Calculated properties

HSE gives O₃PbTh (P2₁/m) a calculated minimum direct band gap of 3.67 eV.
r²SCAN+rVV10 gives As₂F₃Mn₂Ta (Amm2) a total magnetic moment per atom of 0.00 μ_B/atom.